crystal & space group & system & method & remark & surface energy [J/m²] \\
\hline
CsRbO & R3m & (11-20) surface, 10.3 Å film & r²SCAN & - & 0.3 \\
Y3Te2Se & I4/mmm & (100) surface, 8.4 Å film & GGA-PBEsol & - & 0.8 \\
TaNb$_9$ (110) surface & P4/mmm & t$_{film}$ = 6.9 Å & HSE & doubtful: it includes the strain energy of another functional's geometry & 2.3 \\
tetragonal yttrium niobate (001) surface & - & t$_{film}$ = 13.6 Å & HSE & - & 0.9 \\
ZrTiTe3 & P21/m & (100) surface, 13.5 Å film & GGA-PBEsol & - & 0.8 \\
MgScAu2Si2 & P-6m2 & (11-20) surface, 8.4 Å film & r²SCAN+SOC & - & 1.4 \\
HfTiZnGa (100) surface & I$\bar{4}$m2 & t$_{film}$ = 6.2 Å & HSE & doubtful: it includes the strain energy of another functional's geometry & 1.8 \\
CaPt$_2$AlGe (100) surface & P4/nmm & t$_{film}$ = 8.2 Å & r²SCAN & - & 1.1 \\
IrCo2 & C2/m & (001) surface, 11.6 Å film & GGA-PBEsol & - & 2.7 \\
LaGa$_4$Al (110) surface & Cmcm & t$_{film}$ = 8.6 Å & HSE & doubtful: it includes the strain energy of another functional's geometry & 0.6 \\
AgCdInS$_3$ (010) surface & Cm & t$_{film}$ = 4.1 Å & PET-OMat-S (machine-learned potential) & - & 0.3 \\
La$_3$GeS$_2$ (010) surface & Immm & t$_{film}$ = 8.9 Å & r²SCAN+rVV10 & - & 0.8 \\
BaAgP (11$\bar{2}$0) surface & P6$_3$/mmc & t$_{film}$ = 6.6 Å & r²SCAN & - & 0.9 \\
NbAu$_2$ (10$\bar{1}$0) surface & P6/mmm & t$_{film}$ = 16.0 Å & LDA & doubtful: it includes the strain energy of another functional's geometry & 2.4 \\
Mn$_2$Fe$_3$Al$_4$ (10$\bar{1}$0) surface & P$\bar{3}$m1 & t$_{film}$ = 3.5 Å & GGA-PBEsol & - & 2.5 \\
Ti$_2$Cr (101) surface & I4/mmm & t$_{film}$ = 14.5 Å & GGA-PBEsol & - & 2.5 \\
NbPd$_2$Al$_3$ (101) surface & P4/mmm & t$_{film}$ = 11.3 Å & MS-PBEl & doubtful: it includes the strain energy of another functional's geometry & 1.9 \\
Ti$_3$MoPt (010) surface & Cmcm & t$_{film}$ = 7.9 Å & PET-MAD-S 1.6 (machine-learned potential) & - & 2.2 \\
In$_4$Sn$_5$ (010) surface & C2/m & t$_{film}$ = 4.8 Å & r²SCAN+SOC & doubtful: it includes the strain energy of another functional's geometry & 0.3 \\
Mn$_2$Te$_3$ (10$\bar{1}$1) surface & P6$_3$/mcm & t$_{film}$ = 8.1 Å & r²SCAN & doubtful: it includes the strain energy of another functional's geometry & 0.3 \\
Ti$_5$In$_4$Ga (110) surface & P4/mmm & t$_{film}$ = 4.1 Å & r²SCAN+D3(BJ)-ATM & - & 1.6 \\
SrNi$_2$Ga$_2$ (101) surface & I4/mmm & t$_{film}$ = 11.5 Å & SevenNet-0 (machine-learned potential) & - & 0.8 \\
Ca2LaZn3 & P4/mmm & (101) surface, 10.3 Å film & r²SCAN+SOC & doubtful: it includes the strain energy of another functional's geometry & 1.0 \\
ZrCuGe & P4/nmm & (001) surface, 20.0 Å film & PET-OMat-S (machine-learned potential) & - & 1.5 \\
Ti$_6$C$_2$O (001) surface & P4$_2$/mnm & t$_{film}$ = 9.2 Å & rMS-RPBEl & doubtful: it includes the strain energy of another functional's geometry & 3.1 \\
Ca$_4$In$_2$O (001) surface & I4$_1$/amd & t$_{film}$ = 6.8 Å & HSE & doubtful: it includes the strain energy of another functional's geometry & 0.7 \\
TaRu$_5$Si$_4$ (101) surface & P4/mmm & t$_{film}$ = 5.7 Å & HSE & doubtful: it includes the strain energy of another functional's geometry & 2.8 \\
CrWCN (11$\bar{2}$0) surface & P3m1 & t$_{film}$ = 5.6 Å & MACE-MPA-0 (machine-learned potential) & - & 2.5 \\
Ta$_2$NbW$_3$ (010) surface & Cmmm & t$_{film}$ = 20.4 Å & GGA-PBEsol & - & 3.1 \\
MgHf$_2$Ni$_2$ (100) surface & P4/mbm & t$_{film}$ = 7.2 Å & vdW-DF-cx & doubtful: it includes the strain energy of another functional's geometry & 2.2 \\
LaPdZnGa$_2$ (100) surface & I$\bar{4}$m2 & t$_{film}$ = 4.3 Å & r²SCAN & - & 1.2 \\
RbLiTeCl$_6$ (11$\bar{2}$0) surface & P312 & t$_{film}$ = 6.6 Å & r²SCAN & - & 0.2 \\